ωB97M-V//ωB97X-D3(BJ) gives gaseous GeH2(SMe2) (name: (dimethyl sulfide)dihydridogermanium) a Ge 4p share of the extra electron's orbital in the fragmented anion of 99 % and a root-mean-square radius of the extra electron's orbital in the fragmented anion of 2.0 Å.
ωB97M-V//ωB97X-D3(BJ) gives gaseous GeH2(PH3) (name: dihydrido(phosphine)germanium) a Ge 4p share of the extra electron's orbital in the fragmented anion of 95 % and a root-mean-square radius of the extra electron's orbital in the fragmented anion of 2.2 Å.